Calculated properties

With PET-OMAD-S (machine-learned potential), we obtain for Na4I3Cl (space group Pm-3m) (remark: doubtful: the cell and its end members may not have kept one structure) an energy relative to the composition-weighted average of NaCl and NaI in their Fm3̄m forms of 38.69 meV/atom.